| compound | symmetry | functional | result |
|---|---|---|---|
| orthorhombic KTlSe3 | Cmc2_1 | r2SCAN+rVV10 | electron effective mass along a 0.16 m_e; electron effective mass along [001] 0.37 m_e; electron effective mass along b 0.70 m_e |
| TaF5 | Pnma | hybrid DFT (HSE06) | computed smallest direct band-gap energy E_g,dir 8.05 eV; computed band-gap energy (incl. SOC) 8.01 eV; computed direct band gap with SOC 8.01 eV |
| tetragonal SrRu2Sb2 | I4/mmm | DFT (r2SCAN) | imaginary part of the dielectric constant due to interband transitions at 0.5 eV 11; imaginary part of the dielectric constant due to interband transitions at 0.75 eV 13; imaginary part of the dielectric constant due to interband transitions at 1 eV 17; imaginary part of the dielectric constant due to interband transitions at 1.25 eV 18; imaginary part of the dielectric constant due to interband transitions at 1.5 eV 19; imaginary part of the dielectric constant due to interband transitions at 2 eV 16 |
| tetragonal La2MgZn4Al3 | P-4m2 | DFT (r2SCAN) | volume-specific absorption cross-section σ_abs/V of a small sphere in H₂O (400–700 nm) 14 μm²/μm³; volume-specific absorption cross-section σ_abs/V of a small sphere in H₂O (700–1350 nm) 5.6 μm²/μm³ |
| hexagonal ScAuZn | P-6m2 | DFT (r2SCAN) | Sc 3d PDOS per atom integrated over occupied states 2.0; E_F-referenced center of mass of the occupied Sc 3d partial DOS -2.02 eV; Au 5d PDOS per atom integrated over occupied states 9.6; E_F-referenced center of mass of the occupied Au 5d partial DOS -5.01 eV; Zn 3d PDOS per atom integrated over occupied states 10; E_F-referenced center of mass of the occupied Zn 3d partial DOS -7.42 eV |
| monoclinic Rb2UI4F2 | C2/m | r2SCAN+U | magnetization M 0.22 μ_B/atom |
| tetragonal VMnNi2 | P4/mmm | DFT (r2SCAN) | Mn quadrupolar coupling constant C_Q (absolute value) 6.56 MHz; highest zero-field quadrupole resonance frequency of the Mn nuclei 1.97 MHz; EFG V_zz (Ni) 1.60 ×10²¹ V/m²; quadrupole asymmetry parameter for nickel 0.23; Ni quadrupolar coupling constant C_Q (absolute value) 6.28 MHz; highest zero-field quadrupole resonance frequency of the Ni nuclei 3.17 MHz |
| YMg2Rh4Sn | R-3m | DFT (r2SCAN) | elastic constant C11 231 GPa; elastic constant C12 97.4 GPa; elastic constant C13 90.3 GPa; elastic constant C33 234 GPa; elastic constant C44 63.3 GPa; elastic constant C14 -1.8 GPa |
| rhombohedral La2CdCoO6 | R-3 | r2SCAN+U | energy separation to the next valence band of the same spin 0.00 eV |
| Sc3Ni4Ge2Si2 | Immm | DFT (r2SCAN) | Ge 4p PDOS per atom integrated over occupied states 3.3; E_F-referenced center of mass of the occupied Ge 4p partial DOS -3.67 eV; Si 3p PDOS per atom integrated over occupied states 3.2; E_F-referenced center of mass of the occupied Si 3p partial DOS -3.11 eV |
| PtSbS4 | C2/m | r2SCAN+rVV10 | average interband contribution to Im(ε) in the 800–2500 nm range 4.7 |
| cubic SrCaAgAu | F-43m | DFT (r2SCAN) | density of states at the Fermi energy 0.69 per eV per atom |